Q: What does rev-vdW-DF2 give for the band of the O-H stretch of weakly hydrogen-bonded OH bonded to Si (one mode per cell) at the reacting site after the step O-H* + O-Hf(NEtMe)3* → (O)2Hf(NEtMe)2* + HNEtMe (earlier: Hf(NEtMe)4 binds at O-H and loses NEtMe as HNEtMe) on a-SiO2 (4.1 OH/nm²) (lateral cell size 1.5 nm²) (remark: such values missed their lab check in r2SCAN+rVV10; one small patch, and a learned potential made the glass; the product may have lower forms)?
A: The harmonic wavenumber is 3625 cm-1.